First-principles data

Compound	Symmetry	System	Method	Remark	Result
Ca2 O1 Sb2 Sr2	No. 139	-	r2SCAN+rVV10	-	vibrational free energy F_vib at T = 50 K 29 meV per atom; vibrational free energy F_vib at T = 100 K 24 meV per atom; vibrational free energy F_vib at T = 200 K 3 meV per atom; vibrational free energy F_vib at T = 298 K -29 meV per atom; vibrational free energy F_vib at T = 600 K -170 meV per atom; vibrational free energy F_vib at T = 1000 K -417 meV per atom
S1 Si1	No. 36	at 600 kelvin	r2SCAN+rVV10	-	κ_L ∥ a (within one 100 nm grain) 7.7 W/m·K; κ_L ∥ b (within one 100 nm grain) 0.43 W/m·K; lattice thermal conductivity along the c axis within a single 100 nm grain 6.2 W/m·K
BeCN2	Cm	-	r2SCAN and r2SCAN+rVV10	signs depend on the cell's orientation	ionic contribution to the Pockels coefficient r42 -2.09 pm/V; ionic contribution to the Pockels coefficient r23 -1.60 pm/V; ionic contribution to the Pockels coefficient r33 1.27 pm/V; ionic contribution to the Pockels coefficient r11 -0.97 pm/V; ionic contribution to the Pockels coefficient r62 0.65 pm/V; ionic contribution to the Pockels coefficient r21 0.23 pm/V
Ag1 F5 Mg2	No. 63	-	r2SCAN	-	u_rms(Ag) along a at 298 K 0.095 Å; root mean square displacement (RMSD) of Ag along the crystallographic b axis at 298 K 0.146 Å; u_rms of Ag along c at 298 K 0.137 Å; u_rms(Mg) along a at 298 K 0.082 Å; root mean square displacement (RMSD) of Mg along the crystallographic b axis at 298 K 0.093 Å; u_rms of Mg along c at 298 K 0.088 Å